We ran PBEsol on r2SCAN+rVV10 geometries on a freestanding HfO$_{2}$ thin film with (111) surfaces and 3 cation layers derived from the cubic P$\bar{4}$3m structure (pristine surface, fixed symmetry) (remark: not checked against measurements; keeps its phase only while its symmetry is held) and found that its surface energy per unit area (mean of both faces) is 1.17 J/m^2, its energy above the bulk monoclinic (P21/c) polymorph is 698.2 meV per cation and its abs. face-to-face vacuum-level offset is 0.03 eV.
When a slab model of the monoclinic Hf$_{0.5}$Zr$_{0.5}$O$_{2}$ (011) surface (P21/c, free-standing, 8 cation layers) (alternating Hf and Zr planes, 3 H$_{2}$O adsorbed per 38 Å² cell on each surface) is calculated with one-shot HSE06 on r2SCAN+rVV10 orbitals and geometries (remark: the same calculation in r2SCAN+rVV10 missed its lab check), the surface energy per unit area (mean of both faces, relative to the crystal and free H2O at 0 K) is -0.14 J/m^2 and the binding energy per adsorbed H$_{2}$O relative to the pristine film (negative for favorable binding) is -1.317 eV.
We ran r2SCAN on r2SCAN+rVV10 geometries on a free-standing (110) film of 7 cation layers cut from zinc blende (F-43m) GaN (hkl relative to a 4.5 Å × 4.5 Å × 4.5 Å cell, unpassivated) (remark: not checked against measurements) and found that its surface energy per unit area (mean of both faces) is 2.03 J/m^2, its energy above the bulk wurtzite phase (P63mc) is 532.3 meV per cation, its energy of the crystal that it was cut from relative to the bulk wurtzite (P63mc) phase is 13.8 meV per cation and its abs. face-to-face vacuum-level offset is 0.00 eV.
When a free-standing (100) film of 6 cation layers cut from body-centred tetragonal (P42/mnm) ZnO (hkl relative to a 5.5 Å × 5.5 Å × 3.3 Å cell, unpassivated) is calculated with one-shot HSE06 on r2SCAN+rVV10 orbitals and geometries (remark: not checked against measurements), the surface energy per unit area (mean of both faces) is 0.67 J/m^2, the energy above the bulk wurtzite phase (P63mc) is 175.3 meV per cation and the energy of the crystal that it was cut from relative to the bulk wurtzite (P63mc) phase is 50.7 meV per cation.
We ran HSE06 on r2SCAN+rVV10 geometries on a slab model of the monoclinic ZrO$_{2}$ ($\bar{1}$11) surface (P21/c, free-standing, 2 cation layers) (4 H$_{2}$O(ads) per side per cell, cell area 44 Å²) (remark: the same calculation in r2SCAN+rVV10 missed its lab check) and found that its surface energy per unit area (mean of both faces, relative to the crystal and free H2O at 0 K) is -0.30 J/m^2 and its binding energy per adsorbed H$_{2}$O relative to the pristine film (negative for favorable binding) is -0.911 eV.
When the (101) face of MoSi$_{2}$ (I4/mmm) (outer planes as cut: Si/Mo/Si/Si at depths of 0.0/1.0/2.0/3.0 Å, axes: 3.2 × 3.2 × 7.9 Å) is calculated with RPBE//rev-vdW-DF2 (remark: not checked against measurements), the surface energy per unit area is 2.04 J/m^2.
We ran r2SCAN+rVV10//rev-vdW-DF2 on the (110) surface of Ni2Si (Pnma) (outer planes as cut: Ni/Ni/Ni/Si at depths of 0.0/0.2/0.6/0.8 Å, axes: 5.0 × 3.7 × 7.0 Å) (remark: not checked against measurements) and found that its surface energy per unit area (at mid-range chemical potentials) is 2.77 J/m^2.
We ran r2SCAN on r2SCAN+rVV10 geometries on a suspended 8-cation-layer-thick TiO$_{2}$ membrane cut parallel to the (100) plane of anatase (I41/amd) (2×1 cell, with 4 × (O replaced by 2 F) on each face per 72 Å² cell) (remark: not checked against measurements) and found that its surface energy per unit area (mean of both faces, relative to the crystal and free HF and H2O at 0 K) is -0.62 J/m^2, its surface reaction energy for HF on the bare film, per O swapped for 2 F with H$_{2}$O eliminated (negative if downhill) is -1.576 eV and its abs. face-to-face vacuum-level offset is 0.00 eV.
When the (110) face of NiSi$_{2}$ (fluorite structure, unreconstructed, terrace ending in a whole Si-Ni-Si layer, vicinal to (111), third lowest-energy edge termination in PBEsol at midway chemical potentials, whose least coordinated atom is Si with 3 neighbours, with 1 more Si atom per period than the crystal and its terraces would have) is calculated with DFT (PBEsol) (remark: not checked against measurements), the surface energy per unit area (chemical potentials midway between the pure elements' limits) is 2.13 J/m^2.
We ran PBEsol on r2SCAN+rVV10 geometries on an isolated slab of 6 cation layers cut parallel to the ($\bar{2}$01) plane of β-Ga$_{2}$O$_{3}$ (space group C2/m) (hkl relative to a 12.2 Å × 3.0 Å × 5.8 Å cell, unpassivated) (remark: not checked against measurements) and found that its surface energy per unit area (mean of both faces) is 0.91 J/m^2, its energy relative to the bulk β (C2/m) phase is 213.3 meV per cation and its abs. face-to-face vacuum-level offset is 0.00 eV.
When free-standing α-Al$_{2}$O$_{3}$ in the corundum structure (R$\bar{3}$c, (0001) slab, thickness = 12 cation layers) (hkl relative to a 4.8 Å × 4.8 Å × 13.0 Å cell, unpassivated) is calculated with r2SCAN+rVV10 (remark: not checked against measurements), the surface energy per unit area (mean of both faces) is 2.15 J/m^2, the energy relative to the bulk α (corundum, R-3c) phase is 218.4 meV per cation and the abs. face-to-face vacuum-level offset is 0.00 eV.